Simulation summary

Formula	System	Functional	Remark	Result
a-In-Zn-O (cation ratio In:Zn = 2:1)	In atom (with a share of the trapped electrons; neighbours O at 2.14, 2.16, 2.20 and 2.42 Å; nearest metal In at 2.80 Å; 2.84 Å from the defect) at interstitial H (charge -1; as a hydroxyl; nearest metals In at 2.5 Å, In at 2.8 Å, In at 2.8 Å, In at 3.1 Å and In at 3.4 Å)	r2SCAN	not checked against measurements; a learned potential made the glass; metals trap two of the electrons, and in HSE06 such forms are almost never as stable as charge +1; includes a lasting rearrangement of the glass; without the cell's charged background, about 0.2 eV higher per unit of positive charge; with the core hole its sign may differ	In 1s binding energy shift in the initial-state approximation, relative to the In mean in the pristine film 0.14 eV; defect-induced initial-state shift in the In 1s binding energy of the same atom 0.51 eV
extra O atom at an interstitial site in a stack of monoclinic HfO2(001) between TaN(001) electrodes	in the electrode, 3.4 Å from interface 1, 7.5×10¹³ cm⁻²	PBEsol	one site in one model; includes a wider rearrangement of the stack; only its sign was checked against measurements	electron injection barrier shift (positive = EWF increase) 0.00 eV
Nb_S in free-standing monolayer 2H-WS2	-	r2SCAN+rVV10 + spin-orbit coupling	such values missed their lab check	donor level (+/0) above Ev 0.44 eV; donor level (+/0) below Ec 1.27 eV; charge-state transition energy E(+1/0) on the absolute vacuum scale -5.28 eV; acceptor level (0/-) above Ev 1.89 eV; acceptor level (0/-) below Ec -0.17 eV; charge-state transition energy E(0/-1) on the absolute vacuum scale -3.84 eV
In-Ga-Zn oxide (amorphous, 2:1:2 metal atomic ratio)	In atom (bonded to 6 O; 2.88 Å from the defect) at interstitial H (charge -1; as a hydroxyl; nearest metals Ga at 2.3 Å, In at 2.4 Å, In at 2.6 Å, Zn at 2.7 Å and In at 2.9 Å)	r2SCAN	such values missed their lab check, which had only other elements; a learned potential made the glass; metals trap two of the electrons, and in HSE06 such forms are almost never as stable as charge +1	indium-115 quadrupolar coupling C_Q 154 MHz; electric field gradient asymmetry parameter 0.30